First-principles data

1. OZn, Cu-for-Zn substitution next to a S-for-O substitution (Cu_Zn–S_O), charge 0, spin 1/2, about Cs symmetry, nucleus: S with 1 Cu at 2.22 Å and 3 Zn at 2.25 to 2.26 Å, part of the defect, 2.22 Å from the atom with the most spin: r²SCAN on HSE06 geometries ³³S nuclear quadrupole coupling constant -8.53 MHz, Voronoi atomic spin population ρ 0.150 electrons
2. monoclinic HfO2, Ca-for-Hf substitution next to a S-for-O substitution (Ca_Hf–S_O), charge +1, spin 1/2, on the O site with 3 Hf at a mean 2.08 Å, about C1 symmetry, nucleus: S with 1 O at 1.64 Å, 2 Hf at 2.50 to 2.60 Å and 1 Ca at 2.68 Å, part of the defect and with the most spin: HSE06 hybrid DFT (remark: this charge is never the stable one; the sign means little, as η is near 1) ³³S nuclear quadrupole coupling constant -48.3 MHz, electric field gradient asymmetry parameter 0.91
3. Si, substitutional S dopant next to a substitutional S dopant (S_Si–S_Si), charge +1, spin 1/2, about D3d symmetry, nucleus: S with 3 Si at 2.29 to 2.30 Å, part of the defect, 2.29 Å from the atom with the most spin, mean of 2 alike: r²SCAN on HSE06 geometries (remark: probably depends on the cell's size; sensitive to the k-mesh) ³³S nuclear quadrupole coupling constant 27.9 MHz, Voronoi atomic spin population ρ 0.019 electrons